aqueous reaction Si(NH₂)₃-NH₂ + F⁻ (Si–N cleavage, SiN_x cluster model), no extra explicit H2O, [etchant] = 1 M, associative mechanism
functional: LC-ωPBE-D3(BJ)/SMD//B3LYP-D4
remark: this method missed its lab check; the change with temperature is unreliable; with so few waters the barrier may be far off; ωB97M-V's Si-N barriers are far below those from measured etch rates
decadic logarithm of the Eyring–Polanyi rate per bond in s⁻¹ at 80 °C with etchant at 1 mol dm⁻³: -6.3

gas-phase ligand exchange WH2Cp2 + SiH2I2 → WHCp2I + SiH3I
functional: PBE0-D3(BJ)//ωB97X-D3(BJ)
remark: not checked against measurements; part of the path wasn't followed, so the barrier may be higher
298 K activation enthalpy for the singlet channel measured from the separated-reactant asymptote: 95.0 kJ mol⁻¹

near-interface O vacancy in SiO₂/Si(110), 2.6 Å into the amorphous SiO2 from interface 1, total charge 0, reaction: Si-Si + a free H atom → Si• + H-Si, or a bridge of H
functional: HSE06
remark: one path at one site in one model; not checked against measurements
ΔE‡ (forward): 1.42 eV
reverse reaction barrier: 2.56 eV
reaction energy, ΔE: -1.14 eV

the reaction Al(N(CH3)2)2* → Al(N(CH3)2)* + N(CH3)2* on RuAl(110)
functional: non-spin-polarized r2SCAN+rVV10//rev-vdW-DF2 in VASP
remark: the same calculation in rev-vdW-DF2 missed its lab check; these minima needn't be the lowest
forward reaction barrier relative to the local minimum directly before the TS: 0.250 eV
reverse barrier from the local minimum just after the transition state: 0.401 eV

(0001)-oriented wurtzite-type Al₀.₆₇Sc₀.₃₃N between Ru(0001) electrodes at zero bias, 8 cation planes thick, ordered alloy with zigzag chains of the rarer cation, hcp Ru strained to fit the film, abrupt single-domain model, with 1 N added for each outermost cation at its top interface, polarized away from the top interface
functional: r2SCAN+rVV10
remark: not checked against measurements
Φ_n(top interface) − Φ_n(stoichiometric top interface): 1.03 eV

the reaction Al(CH3)2Cl* → Al(CH3)Cl* + CH3* on Rh(100)
functional: RPBE//rev-vdW-DF2
remark: this method puts whole depositions too far uphill
energy change of the surface reaction, each species adsorbed on its own: -0.44 eV

α-cristobalite SiO2(101) with 4.9 single silanols per nm², band of the Si-O stretch of OH bonded to Si (mixed with the bend of OH bonded to Si; motion of the slab's own bonds; the higher in wavenumber of 2 such; 2 modes per cell) at the reacting site after the step Hf-O-H* + SiMe3(NMe2) → Hf-O-SiMe3* + HNMe2 (earlier: HfCl4 binds at O-H and loses Cl as HCl, then H2O replaces the grafted group's Cl with OH, releasing HCl (three times)), 1.6 nm² cell
functional: r2SCAN+rVV10
remark: the product may have lower forms
mean bond distance of the stretching bonds: 1.617 Å
longitudinal interatomic force constant (Cartesian IFC) of the bond: 28.0 eV/Å²
participation of the named motion in the band: 53 %

a-InGaZnO₄ terminated by OH at an areal density of 6.9 nm⁻², band of the O-H stretch of hydrogen-bonded OH bonded to Ga and In (one mode per cell) at the reacting site before the step O-H* + WF6 → O-WF5* + HF, 1.2 nm² surface cell
functional: PBEsol
remark: one small patch, and a learned potential made the glass
mean bond distance of the stretching bonds: 1.003 Å

HfO₂/SiO₂ on strained Si₀.₅Ge₀.₅(001) lattice-matched in plane to Si, Si atom (bonded to 1 F at 1.61 Å, 2 Si at 2.37 to 2.44 Å and 1 Ge at 2.41 Å; bonded to the added F; 0.5 Å into the Si0.5Ge0.5 from the Si0.5Ge0.5/SiO2 interface at the channel's upper face) at a Si dangling bond (backed by two Si and one Ge) with added F (charge 0; 0.2 Å into the amorphous SiO2 from the Si0.5Ge0.5/SiO2 interface at the channel's upper face) in a stack
functional: HSE06 ΔSCF
remark: atoms' shifts narrowly missed their lab check; one small model of the interface; the alloy is an ordered stand-in; the frozen core made Si's shifts 12% too large in test molecules
shift in the silicon 2p core-electron binding energy from its mean inside the pristine Si₀.₅Ge₀.₅: 1.20 eV

β-Si₃N₄(0001) with 6.0 NH₂/nm² and 6.0 NH/nm², loss peak (mostly the scissor of NH2 bonded to Si) in the infrared difference spectrum (after less before, reacting groups only, field normal to the surface, 20 cm-1 line width) of the step N-HfCl(NH2)2* + NH3 → N-Hf(NH2)3* + HCl (earlier: HfCl4 binds at N-H and loses Cl as HCl, then NH3 replaces the grafted group's Cl with NH2, releasing HCl (twice)), 1.5 nm² surface cell
functional: r2SCAN+rVV10
remark: such values missed their lab check in r2SCAN+rVV10; the product may have lower forms
harmonic frequency: 1602 1/cm

otherwise adsorbate-free AlN(10-10) surface, reaction Ga(C2H5)3(g) + NH2* → NH(Ga(C2H5)2)* + C2H6(g) (exchange with a surface group; the two bonds swap partners) at a surface Al atom, H bonded to a neighbouring N, A = 1.23 nm² per cell
functional: r2SCAN+rVV10
ZPE(adsorbed state before reaction) − ZPE(separated reactants): 0.07 eV
zero-point correction to ΔE_rxn, from the separated reactants to the separated products: 0.00 eV

gaseous CoCp(PF3), name: (cyclopentadienyl)(trifluorophosphine)cobalt
functional: binary-encounter-Bethe (BEB) theory on G0W0 levels//ωB97X-D3(BJ)
remark: not checked against measurements
total electron ionization (EI) cross-section maximum: 21.5 Å²
E(σ_max) for electron-impact ionization: 92 eV

O_i at the a-SiO₂/a-InGaZnO₄ interface (model no. 2), within amorphous SiO₂, 1.9 Å off interface 2, attached to 1 O in charge state q = +1, to 1 In and 1 Si in charge state q = -2
functional: HSE06
remark: one site in one model; a metastable level; includes a wider rearrangement of the stack; the defect moves or rebonds away from this site; not converged with the cell's size; this method missed its lab check; includes rebonding
charge transition level above the a-InGaZnO₄ VBM for -1 → -2, at the fixed geometry of the initial charge state: 3.24 eV
Franck-Condon shift in the final state of the -1 → -2 charge transition: 2.12 eV
mass-weighted distortion ΔQ (-1/-2): 11.1 amu^½ Å

bare (100) face of W, one impact of a neutral 8 eV He atom, θ = 0°, trajectory passing 1.29 Å from one outermost W and 1.64 Å from a second outermost W, substrate at 0 K, snapshot at the projectile's peak force
functional: PBEsol on r2SCAN geometries
remark: not checked against measurements; one trajectory, not a mean
potential energy relative to the slab at rest and the projectile at infinity: 3.60 eV

am-In₂O₃, In atom (bonded to 5 O at 2.05 to 2.21 Å), melt-quench model no. 5, without defects
functional: r2SCAN with semicore states
remark: such values missed their lab check, which had only other elements; a learned potential made the glass; the sign means little, as η is near 1
¹¹⁵In quadrupole coupling C_Q (eQV_zz/h): 314 MHz

antipolar orthorhombic (Pbca) ZrO2 with Ga on 6.25% of the cation sites and compensating vacancies on 1.56% of the O sites, clamped to the polar phase's (001) plane at -1% biaxial strain, in its own lowest orientation, one quasi-random Zr30Ga2O63 cell
functional: LDA
remark: not checked against measurements
energy difference from the polar Pca2_1 film, E − E_film(Pca2_1): -1.4 meV per formula unit